TPSS predicts that ordered Ca3Sn0.5Ge0.5O (No. 225) has a compression modulus of 58 GPa.

DFT (PBEsol) gives the ordered NbAs0.5P0.5 (010) surface (No. 44) (6.8 Å film) an average nearest-neighbour interatomic distance of 2.494 Å, a separation of the film's two opposite outermost atomic planes of 5.548 Å and a shortest interatomic distance of 2.451 Å.